Compound, Symmetry, Case, Method, Calculated Eg^dir [eV]
orthorhombic Cs2P2SO5, "Imm2, orthorhombic", -2% biaxial strain in the (001) plane, WC, 4.161